When L10 MnGa (P4/mmm) ((001)-plane biaxial strain: +1.5%) is calculated with LDA, the electronic density of states near the Fermi level (within about 0.2 eV) is 0.485 states/eV per atom, the mean carrier speed at the Fermi energy is 4.958 10⁵ m/s, the degree of spin polarisation around E<sub>F</sub> is -29.63 % and the maximum local spin moment is 2.657 μ_B.